Simulation summary

transition-state theory on HSE06//r²SCAN+rVV10 with r²SCAN+rVV10's prefactor gives an individual Ge atom on an uncovered InP(110) substrate (remark: the same calculation in r2SCAN+rVV10 missed its lab check on barriers; the prefactor is assumed, and may be tenfold off) a surface-diffusion hop rate per path, second-lowest-barrier direction, 25 °C of 21 s⁻¹, a surface-diffusion hop rate per path, second-lowest-barrier direction, 100 °C of 3600 s⁻¹, a surface-diffusion hop rate per path, second-lowest-barrier direction, 250 °C of 1.3e+06 s⁻¹ and a surface-diffusion hop rate per path, second-lowest-barrier direction, 400 °C of 3.4e+07 s⁻¹.
transition-state theory on r²SCAN+rVV10 predicts that a single Sn adatom on bare AlN(10-10) (remark: this method missed its lab check on barriers; assumes that the spin changes freely along the path) has a surface-diffusion hop rate per path, second-lowest-barrier direction, 25 °C of 1.6e-11 s⁻¹, a surface-diffusion hop rate per path, second-lowest-barrier direction, 100 °C of 8.9e-07 s⁻¹, a surface-diffusion hop rate per path, second-lowest-barrier direction, 250 °C of 0.24 s⁻¹ and a surface-diffusion hop rate per path, second-lowest-barrier direction, 400 °C of 240 s⁻¹.
transition-state theory on HSE06//r²SCAN+rVV10 predicts that a single Mg adatom on Si(100)-(2×1), with one OH and one H on each dimer, and every OH on the same side of the row (remark: the same calculation in r2SCAN+rVV10 missed its lab check on barriers; the adatom is only metastable, as it can react with the surface; the prefactor is assumed, and may be tenfold off) has a surface-diffusion hop rate per path, second-lowest-barrier direction, 25 °C of 3.1e+07 s⁻¹, a surface-diffusion hop rate per path, second-lowest-barrier direction, 100 °C of 4.5e+08 s⁻¹, a surface-diffusion hop rate per path, second-lowest-barrier direction, 250 °C of 1e+10 s⁻¹ and a surface-diffusion hop rate per path, second-lowest-barrier direction, 400 °C of 6.3e+10 s⁻¹.
transition-state theory on RPBE with PBEsol's prefactor predicts that a single fluorine atom on the (211) face of tungsten (remark: the same calculation in r2SCAN+rVV10 missed its lab check on barriers) has a surface-diffusion hop rate per path, second-lowest-barrier direction, 25 °C of 9e-13 s⁻¹, a surface-diffusion hop rate per path, second-lowest-barrier direction, 100 °C of 9.4e-08 s⁻¹, a surface-diffusion hop rate per path, second-lowest-barrier direction, 250 °C of 0.050 s⁻¹ and a surface-diffusion hop rate per path, second-lowest-barrier direction, 400 °C of 75 s⁻¹.